- AlBN₂ (Cm, no. 8): optB88-vdW (remark: doubtful: it includes the strain energy of another functional's geometry) ΔEf -1.26 eV per atom